DFT results

TcThSi [P4/nmm] / PBEsol / D_calc 9.78 g/cm^3 / DOS at the Fermi level 0.90 per eV per atom